Calculated properties

the gas-phase dissociative ionization e⁻ + MgI(NH2) → Mg(NH2)⁺ + I + 2 e⁻
functional: ωB97M-V//ωB97X-D3(BJ)
remark: not checked against measurements
reaction threshold energy from thermochemistry at 0 K: 10.51 eV

ordered Ga0.125Al0.875N [No. 8], W_Ga, atomically ordered alloy
functional: DFT-HSE06
highest stable charge q: 3 e

amorphous In-Ga-Zn oxide (In:Ga:Zn = 2:1:1), Ga atom (bonded to 4 O at 1.82 to 1.90 Å), defect-free, quenched sample 5
functional: HSE06 on r2SCAN geometries
remark: such values missed their lab check; a learned potential made the glass
⁷¹Ga quadrupole coupling C_Q (eQV_zz/h): 20.7 MHz

am-Al2O3 with a surface OH concentration of 7.2 per nm², surface O atom (bonded to 3 Al; 3.3 Å below the adsorbate-free surface's top heavy atom) beside reacted Ta(NMe2)5 (turned into C10H31N5Ta (with H from the slab, on O)), adsorbate coverage of 0.45 per nm²
functional: r2SCAN+rVV10
remark: one small patch, and a learned potential made the glass; the surface is metastable, as it has a lower form; other products may be lower
minimum O–Al bond length: 1.75 angstrom
distance from O to its farthest bonded Al neighbor: 2.04 angstrom

SiH3(NiPr2) adsorbed on AlN(0001), with NH2 on three in four of the top Al atoms and NH3 on the rest, coverage 1.00 per nm², intact
functional: r2SCAN+rVV10
remark: not checked against measurements; the slab has an unscreened polarization field
adsorption energy, defined as E(adsorbate/surface) − E(surface) − E(free adsorbate): -0.55 eV

O vacancy near the interface of monoclinic ZrO2(001) on amorphous SiO2, 4.9 Å into the amorphous SiO2 from interface 1, at a site bonded to 2 Si, Fermi level at the VBM of monoclinic ZrO2, against O2 molecules
functional: HISS
remark: one site in one model; not checked against measurements
defect formation energy in charge state +2: 1.62 eV
defect formation energy in charge state +1: 4.26 eV
defect formation energy in charge state 0: 6.10 eV

decomposition of surface-bound HCOOH to surface-bound HCOO and H on Mo(110) with 2.7 coadsorbed CH2CHCH2 per nm², lateral cell area: 1.12 nm²
functional: optB88-vdW//rev-vdW-DF2
remark: not checked against measurements
reaction energy relative to isolated adsorbed species, without coadsorbate interactions: -1.40 eV

amorphous InGaZnO4 with a low mass density of 5.53 g cm⁻³, Ga atom (bonded to 4 O; to 5 O without the defect; 2.44 Å from the defect) at interstitial H (charge -1; as a hydroxyl; nearest metals Ga at 2.3 Å, Ga at 2.4 Å, Ga at 3.0 Å, Ga at 3.0 Å and Ga at 3.1 Å)
functional: LAK on r2SCAN geometries
remark: such values missed their lab check; a learned potential made the glass; metals trap two of the electrons, and in HSE06 such forms are almost never as stable as charge +1; includes a lasting rearrangement of the glass; the sign means little, as η is near 1
⁷¹Ga quadrupole coupling C_Q (eQV_zz/h): 24.8 MHz